Task: estimate the r2SCAN+rVV10 result for the non-polar Pbcn phase of Hf0.5Zr0.5O2 with 6.25% of the cations replaced by Zn and 6.25% by W (stress-free, one quasi-random Hf14Zr14Zn2W2O64 cell).
Answer: Bader charge of Zn (average) 1.42 e, Bader charge of Hf (average) 2.73 e, Bader charge of Zr (average) 2.70 e, Bader charge of W (average) 3.17 e and Bader charge of O (average) -1.33 e

Q: What does r2SCAN+rVV10 give for Zn-substituted Pbca ZrO2 (antipolar orthorhombic), Zn/(all cations) = 3.12%, compensating O vacancy site fraction = 1.56% (clamped to the polar phase's (001) plane at 0% biaxial strain, in its own lowest orientation, one quasi-random Zr31ZnO63 cell)?
A: The Bader charge of Zn (average) is 1.37 e, the Bader charge of Zr (average) is 2.69 e and the Bader charge of O (average) is -1.34 e.

Task: estimate the r2SCAN+rVV10 result for Co-doped wurtzite ZnO with Co on 25% of cation sites (stress-free, one quasi-random Zn36Co12O48 cell) (remark: an electronic state is unsure).
Answer: Bader charge of Zn (average) 1.29 e, Bader charge of Co (average) 1.28 e and Bader charge of O (average) -1.29 e

Q: What does r2SCAN+rVV10 give for Cd-doped wurtzite ZnO with Cd on 8.33% of cation sites ((0001) film at +3% biaxial strain, one quasi-random Zn44Cd4O48 cell)?
A: The Bader charge of Zn (average) is 1.29 e, the Bader charge of Cd (average) is 1.22 e and the Bader charge of O (average) is -1.28 e.

Task: estimate the r2SCAN+rVV10 result for Na-In co-doped wurtzite ZnO with 25% Na and 25% In on the cation sites (stress-free, one quasi-random Zn24Na12In12O48 cell).
Answer: Bader charge of Zn (average) 1.27 e, Bader charge of Na (average) 0.86 e, Bader charge of In (average) 1.85 e and Bader charge of O (average) -1.31 e